DFT results

compound & space group & theory & remark & alloy formation enthalpy from the Fm$\bar{3}$m parent compounds ZrC and TaC [meV per atom] \\
\hline
Zr$_3$TaC$_4$ & #221 & DFT-LDA & doubtful: it includes the strain energy of another functional's geometry & -16.34 \\